Simulation summary

compound, space group, case, theory, remark, result, experiment
Bi2O3, P42/m, -, r²SCAN, -, formation energy per atom -1.12 eV per atom, "Bi2O3 (monoclinic, P21/c): formation enthalpy -574 kJ/mol, or -1.19 eV/atom (298 K)"
triclinic Pt₃P₄, P1̄, -, r2SCAN+rVV10, -, volume 15.7 Å³/atom, -
orthorhombic MgSiTeO₅, Cmcm, -, r2SCAN+rVV10, -, magnetization M 0.00 μB/atom, -
monoclinic LaPd₇Si₂, P2₁/m, no spin, r²SCAN, -, formation energy per atom -0.65 eV per atom, -
orthorhombic platinum diantimonide, Pnnm, no spin, r2SCAN+rVV10, -, D_calc 10.31 g/cc; atomization energy per atom 4.42 eV per atom; density of states at the Fermi energy 0.169 per eV per atom, PtSb2 (Pa-3): density 10.964 g/cm³ (300 K)
trigonal Fe₂ScF₉, P3̄m1, -, r2SCAN+U, -, calculated smallest valence-to-conduction band separation at the same k-point 4.38 eV, -
tetragonal MnInAs, P4/nmm, -, r²SCAN, -, D_calc 5.67 g/cc; atomization energy per atom 3.04 eV per atom; density of states at the Fermi energy 0.16 per eV per atom, -
monoclinic CuMn₃F₈(001) surface, C2/m, -, r2SCAN+U, -, E_vac − E_F 6.41 eV, -
Zn3GeO5, P21, -, r²SCAN, -, volume 12.7 Å³/atom, -
BiSbS, Pmmn, -, r2SCAN+rVV10, -, magnetization M 0.00 μB/atom, -
monoclinic ZnSi₂Bi₂, P2₁/c, -, r2SCAN+rVV10, -, formation energy per atom 0.09 eV per atom, -
orthorhombic Sr₂Gd₂O₅, Pbam, -, r²SCAN, the magnetic order is undecided, maximum atomic magnetic moment μ_max 6.87 μ_B, -
triclinic Y₂MoO₅, P1̄, -, r²SCAN, -, formation energy per atom -3.26 eV per atom, -
monoclinic AlSi₆, C2/c, -, r²SCAN, -, D_calc 2.35 g/cc; decomposition energy (negative if stable) 40 meV per atom; atomization energy per atom 4.47 eV per atom; density of states at the Fermi energy 0.07 per eV per atom, -
MoC, I41md, -, r²SCAN, -, formation energy per atom -0.14 eV per atom, MoC (phase not stated): formation enthalpy -8.368 kJ/mol (298 K)
orthorhombic NaHgBi(100) surface, Pnma, -, r2SCAN+rVV10, perhaps lowered by a distortion, γ_surf 0.31 J/m2, -